[rev-vdW-DF2] reaction RuO(chd)* → Ru(chd)* + O* on Ru(10-15), chd: 1,3-cyclohexadiene (remark: this method puts whole depositions too far uphill): ΔE_rxn (species adsorbed separately) = -0.49 eV
[optB88-vdW//rev-vdW-DF2] elementary step CCHCHCO* + O* → CCCHCO* + OH* on Mo(110) (remark: not checked against measurements): ΔE_rxn (species adsorbed separately) = 1.25 eV